Computed values

* chalcopyrite-type NaPN2, under biaxial strain of -2.4% in the (001) plane: PBEsol mean electron effective mass 0.72 electron masses